Calculated properties

Calculations on CuAu-ordered AlGaAs2 (space group P-4m2) with HSE06 yield a calculated E_gap of 1.7 eV. With SevenNet-0 (machine-learned potential), we obtain for a neutral O vacancy defect (site 1 of 3) in bilayer iridate Sr3Ir2O7 (space group Ccce) (48-atom cell, from the pure elements) an E_f of 3.6 eV. Calculations on Na2TaNbO6 (space group R3m) with optB86b-vdW yield a calculated E_gap of 2.4 eV. Calculations on the (001) Pd4Se surface (space group P-421c) (5.6 Å film) with LDA (remark: doubtful: it includes the strain energy of another functional's geometry) yield a surface energy of 1.5 J/m^2.